1. the reaction SiF* + H* → HF* + Si* on Si-terminated Mo3Si(110): RPBE//rev-vdW-DF2 (remark: not checked against measurements) reaction energy E_rxn, non-interacting separate adsorbates 0.91 eV
2. surface dissociation step Ti(NH)Cl* + * → TiNCl* + H* on N/Ti-terminated TiN(100): rev-vdW-DF2 (remark: this method puts whole depositions too far uphill) reaction energy E_rxn, non-interacting separate adsorbates 1.01 eV
3. MoO(NH₂)Cl₄* → MoOCl₄* + NH₂* on the Mo/N-terminated β-Mo₂N(001) surface: optB88-vdW//rev-vdW-DF2 (remark: this method puts whole depositions too far uphill) reaction energy E_rxn, non-interacting separate adsorbates -1.75 eV
4. otherwise H-covered Si(001)-2×1, with one As atom just under the site, reaction Cl* + H* → HCl(g) (recombinative desorption) at neighbouring atoms of two dimers in one row (Si-Cl and Si-H), 2.36 nm² cell: RPBE//r2SCAN+rVV10 (remark: not checked against measurements) ΔE_rxn (separated products) 1.66 eV, reaction energy with products still adsorbed 1.69 eV, desorption energy of the gaseous product -0.02 eV
5. surface reaction CH₃NC(CH₃)NC* + O* ⟶ CH₂NC(CH₃)NC* + OH* on the Ni(111) slab: rev-vdW-DF2 (remark: not checked against measurements) reaction energy E_rxn, non-interacting separate adsorbates 0.28 eV
6. amorphous SiO2 with 4.1 OH per nm², reaction O-H* + Hf(MeCp)2Me2 → O-Hf(MeCp)2Me* + CH4 (Hf(MeCp)2Me2 = dimethylbis(methylcyclopentadienyl)hafnium) at a full inhibitor layer of acetic acid (bound by AcOH + OH* → C2H3O2* + H2O; 3.4 per nm²), less one molecule per cell,, 1.45 nm² cell: rev-vdW-DF2//r2SCAN+rVV10 (remark: not checked against measurements; one patch of a glass that a learned potential made; the separated products may be too high; the slab has a lower form) reaction energy from the separated reactants to the separated products -2.01 eV
7. amorphous Al2O3 with 7.2 OH per nm², reaction O-H* + MoOCl4 → O-MoOCl3* + HCl at a full inhibitor layer of aniline (bound by aniline + OH* → C6H6N* + H2O; 4.5 per nm²), 1.11 nm² cell: r2SCAN+rVV10 (remark: not checked against measurements; one patch of a glass that a learned potential made; the slab has a lower form) reaction energy from the separated reactants to the separated products 1.99 eV
8. the reaction RuCl2* + H* → RuCl* + HCl* on Ru/Si-terminated CsCl-type RuSi(110): RPBE//rev-vdW-DF2 (remark: this method puts whole depositions too far uphill) reaction energy E_rxn, non-interacting separate adsorbates 0.97 eV
9. reaction I2* → 2 I* on Si-terminated CoSi₂(111): r2SCAN+rVV10//rev-vdW-DF2 (remark: not checked against measurements) reaction energy E_rxn, non-interacting separate adsorbates -1.98 eV
10. silicon (100) surface in the 2×1 reconstruction with one hydrogen atom at each end of every dimer, etch step (*Si)2(*SiH)SiBr + HCl(g) → (*Si)2SiBrCl + *SiH2 (HCl breaking the Si-Si dimer bond), 1.18 nm² surface cell: HSE06-D3(BJ)//r2SCAN+rVV10 (remark: not checked against measurements) energy of the product state with respect to the non-interacting reactants -0.65 eV
11. clean Mo(110), reaction GaMe3 → C3H8Ga* + H* (by C-H scission; GaMe3 = trimethylgallium), 1.12 nm² supercell: RPBE//r2SCAN+rVV10 (remark: not checked against measurements) energy change of reaction from isolated reactants to adsorbed products -0.56 eV
12. clean W(110), reaction AlCl3 → AlCl2* + Cl* at a full inhibitor layer of butanethiol (bound by BuSH → C4H9* + S* + ½ H2; 2.7 per nm²), less one molecule per cell,, 1.48 nm² supercell: r2SCAN+rVV10 (remark: not checked against measurements; other bonds change too) energy change of reaction from isolated reactants to adsorbed products -2.93 eV
13. RhCl* → Rh* + Cl* on Rh(211): r2SCAN+rVV10//rev-vdW-DF2 (remark: this method puts whole depositions too far uphill; the slab's lower magnetic state isn't used) reaction energy E_rxn, non-interacting separate adsorbates 0.00 eV
14. clean Ru(0001), reaction Ru(tmm)(CO)3 → C7H5O3Ru* + H* (by C-H scission; Ru(tmm)(CO)3 = tricarbonyl(trimethylenemethane)ruthenium) at a full inhibitor layer of bis(dimethylamino)dimethylsilane (bound by SiMe2(NMe2)2 → SiC6H17N2* + ½ H2; 1.9 per nm²), 1.57 nm² supercell: rev-vdW-DF2//r2SCAN+rVV10 (remark: not checked against measurements; the inhibitors move aside, over an unknown barrier) energy change of reaction from isolated reactants to adsorbed products 0.03 eV
15. clean Cu(111), reaction pyrrole → NC4H4* + H* (by N-H scission), 0.88 nm² supercell: r2SCAN+rVV10 (remark: not checked against measurements) reaction energy with the products still adsorbed and the surface annealed, referenced to the separated reactants -0.85 eV
16. amorphous HfO₂ with 6.7 OH/nm², reaction O-H* + HfCp2Cl2 → O-Hf(C5H5)Cl2* + CpH (HfCp2Cl2 = dichlorobis(cyclopentadienyl)hafnium), 1.19 nm² supercell: HSE06-D3(BJ)//r2SCAN+rVV10 (remark: not checked against measurements; one patch of a glass that a learned potential made) energy change of reaction from isolated reactants to adsorbed products -1.99 eV, reaction energy from the separated reactants to the separated products -1.52 eV, desorption energy of the gaseous by-product 0.47 eV
17. the reaction CH4* → CH3* + H* on Ni/Si-terminated NiSi(010) (axes b < a < c): RPBE//rev-vdW-DF2 (remark: not checked against measurements) reaction energy E_rxn, non-interacting separate adsorbates -0.24 eV
18. SiHI* → SiH* + I* on the Si-terminated tetragonal MoSi₂(112) surface: RPBE//rev-vdW-DF2 (remark: not checked against measurements; the surface itself rearranges) reaction energy E_rxn, non-interacting separate adsorbates -0.38 eV
19. otherwise clean Si(001)-2×1 with one P atom at the nearest like top-layer site not bonded to the site, reaction SiH2* → SiH* + H* (decomposition of an adsorbed fragment; the group's H moves to a surface Si atom that is two bonds from its site) bridging the two atoms of one dimer (Si and Si), 2.36 nm² surface cell: HSE06-D3(BJ)//r2SCAN+rVV10 (remark: not checked against measurements) reaction energy -0.06 eV
20. clean Ir(111), reaction MoF6 → MoF5* + F* (dissociative adsorption), 1.02 nm² surface cell: rev-vdW-DF2//r2SCAN+rVV10 (remark: not checked against measurements; other bonds change too) overall reaction energy, from the separated reactants to the product -0.15 eV
21. 4H-SiC(0001):F (1 F per top Si), etch step (*C)3SiF + H(g) → Si-H-C, with the radical bridging the two atoms whose bond has parted (H• breaking the Si-C back bond, from the C side), 0.98 nm² surface cell: rev-vdW-DF2//r2SCAN+rVV10 (remark: not checked against measurements; on the hexagonally stacked one of this polytype's two terraces) energy of the product state with respect to the non-interacting reactants 0.82 eV
22. reaction CH3C(CH2)CH2* → tmm* + H* on Si-terminated tetragonal WSi2(112), tmm: trimethylenemethane: rev-vdW-DF2 (remark: not checked against measurements) reaction energy E_rxn, non-interacting separate adsorbates -0.21 eV
23. the reaction Al(CH3CH(CH2)CH3)(Cp)* → Al(Cp)* + CH3CH(CH2)CH3* on Al-terminated Al3Ti(110): optB88-vdW//rev-vdW-DF2 (remark: this method puts whole depositions too far uphill) reaction energy E_rxn, non-interacting separate adsorbates 0.07 eV
24. surface reaction CH₃CH(CH₃)O(ads) → CH₃C(CH₃)O(ads) + H(ads) on C49-TiSi₂(021) with Si termination (lattice parameters a < c < b): r2SCAN+rVV10//rev-vdW-DF2 (remark: not checked against measurements; the surface itself rearranges) reaction energy E_rxn, non-interacting separate adsorbates 0.58 eV
25. Si0.5Ge0.5(100)-(2×1), with one H on each dimer atom, etch step (*Si)2(*SiH)GeH + F2(g) → (*Si)(*SiH)GeHF + *SiF (F2 breaking the Ge-Si back bond), at a site where one Ge atom starts bonded to H at 1.54, Si at 2.40, Si at 2.41, Si at 2.44 Å, 1.22 nm² cell: r2SCAN+rVV10 (remark: not checked against measurements; one random arrangement of the alloy) reaction energy ΔEr from the isolated reactants to the product -6.15 eV
26. non-crystalline Si₃N₄ with 4.3 surface NH₂ and 4.3 surface NH per square nanometer, reaction N-H* + Ru(tmm)(CO)3 → N-Ru(CO)3(tmm·H)* (Ru(tmm)(CO)3 = tricarbonyl(trimethylenemethane)ruthenium) at a full inhibitor layer of pivalic acid (bound by tBuCOOH + NH2* → C5H9O2* + NH3; 3.4 per nm²), less one molecule per cell,, 1.16 nm² supercell: optB88-vdW//r2SCAN+rVV10 (remark: not checked against measurements; its edge-sharing tetrahedra may be unusually reactive; one patch of a glass that a learned potential made; the slab has a lower form) energy change of reaction from isolated reactants to adsorbed products 0.98 eV
27. the reaction Al(N(CH3)2)2(Cp)* → Al(N(CH3)2)2* + (Cp)* on Al/Rh-terminated RhAl(110): optB88-vdW//rev-vdW-DF2 (remark: this method puts whole depositions too far uphill) reaction energy E_rxn, non-interacting separate adsorbates -0.69 eV
28. reaction Hf(CH3NCH2)(N(CH3)2)* → Hf(N(CH3)2)* + CH3NCH2* on Hf/N-terminated HfN(100): rev-vdW-DF2 (remark: this method puts whole depositions too far uphill; the program warned about an electronic state) reaction energy E_rxn, non-interacting separate adsorbates 1.39 eV
29. fluorinated silica glass (SiOF) at 7 at.% F (simulated as Si₃₆F₈O₆₈), reaction Si-F + HCl → Si-Cl + HF of one molecule with one Si-F bond, one representative 1.57 Å bond, attacked Si coordinated by 1 F and 3 O, leaving F by 1 Si: r2SCAN+rVV10 (remark: this method missed its lab check on reaction energies; the glass is a bond-switching model) energy of reaction (referenced to the free gas and pristine glass, with the byproduct desorbed to the gas phase, negative when favorable) 0.64 eV
30. hydroxylated monoclinic ZrO2(-111), with 4.5 bridging OH per nm², reaction O-H* + HfCl4 → O-HfCl3* + HCl at a full inhibitor layer of ethanol (bound by EtOH + OH* → C2H5O* + H2O; 4.5 per nm²), less one molecule per cell,, 1.33 nm² cell: optB88-vdW//r2SCAN+rVV10 (remark: not checked against measurements) reaction energy from the separated reactants to the separated products -1.66 eV
31. dissociation of CH₂* into CH* and H* on the Si-terminated TiSi(210) surface (lattice parameters b < c < a): rev-vdW-DF2 (remark: not checked against measurements) reaction energy E_rxn, non-interacting separate adsorbates 0.31 eV
32. Ta(CO)₂(ads) → Ta(CO)(ads) + CO(ads) on Al₃Ta(110) with Al termination: r2SCAN+rVV10//rev-vdW-DF2 (remark: this method puts whole depositions too far uphill) reaction energy E_rxn, non-interacting separate adsorbates 1.00 eV